Simulation summary

MgCuAg (space group Imma) was studied in EAM (force field), where its Voigt–Reuss–Hill shear modulus equals 27.47 GPa, its isotropic Young's modulus in the Voigt–Reuss–Hill (VRH) scheme equals 74.11 GPa, its ω_max(Γ) of the simulation cell equals 254.5 cm-1, its polycrystalline Poisson's ratio ν (Hill average) equals 0.349, its polycrystalline P-wave velocity equals 4.370 km/s and its transverse wave speed cT in a polycrystalline solid equals 2.105 km/s.

Al₂PO₅ (space group P1̄) was studied in revPBE+D3(BJ) (remark: doubtful), where its hole eff. mass (directional harmonic avg.) equals 4.483 m₀.